First-principles data

| Compound | Space group | Theory | Result |
|---|---|---|---|
| Pd3Si4 | C2/m | PET-OMat-S (machine-learned potential) | volume 15.9 Å³/atom |
| Mn₃Sb | Cmcm, orthorhombic | DFT (r2SCAN) | density of states within about 0.2 eV of the Fermi level 0.560 states/eV per atom; spin polarisation near the Fermi level -23.01 %; largest spin moment on one atom 4.142 μB |